Computed values

InPt7Sb2 [I4/mmm, No. 139] / r2SCAN meta-GGA / mean atomic volume 18 A^3/atom
AlAuPt6 [P4/mmm, No. 123] / r2SCAN meta-GGA / DOS at the Fermi level (SOC included) 0.93 per eV per atom
Mn2O3F [Cmcm] / r²SCAN+U / first-neighbor distance r(Mn–O) 1.87 Å / first-neighbor distance r(Mn–F) 1.94 Å
Ni2YZn9 [I4_1/amd, No. 141] / r2SCAN meta-GGA / imaginary part of the interband dielectric function at 3 eV 16 / imaginary part of the interband dielectric function at 5 eV 6.8
GaPt6Zn5 [Immm, No. 71] / r2SCAN meta-GGA / absorption cross section per unit volume of a small sphere in water from 400 to 700 nm 20 μm²/μm³ / absorption cross section per unit volume of a small sphere in water from 700 to 1350 nm 5.9 μm²/μm³
Cr2K2O6Sn [C2/m, No. 12] / r²SCAN+U / net magnetization 0.0 Bohr magnetons per atom
LiAu2Zn2 [C2/m] / r2SCAN meta-GGA / imaginary part of the interband dielectric function at 0.5 eV 42 / imaginary part of the interband dielectric function at 0.75 eV 45 / imaginary part of the interband dielectric function at 1 eV 26 / imaginary part of the interband dielectric function at 1.25 eV 26 / imaginary part of the interband dielectric function at 1.5 eV 25 / imaginary part of the interband dielectric function at 2 eV 13
TiZn6Zr [P-6m2, No. 187] / r2SCAN meta-GGA / imaginary part of the interband dielectric function at 3 eV 14 / imaginary part of the interband dielectric function at 5 eV 16
Ca4P2Te [I-42d, No. 122] / r²SCAN+rVV10 / valence-band separation E_v1 − E_v2 0.00 eV
BaO6Sc2Sr2 [I4/mmm, No. 139] / r2SCAN meta-GGA / mean atomic volume 16 A^3/atom
O12Pb2V5 [P2/c, No. 13] / r²SCAN+U / mean net atomic charge of Pb from Bader analysis 1.50 e / mean net atomic charge of V from Bader analysis 2.10 e / mean net atomic charge of O from Bader analysis -1.13 e
Na2Pd3Sn2 [R-3m] / HSE06 hybrid DFT / calculated bandgap 0.0 eV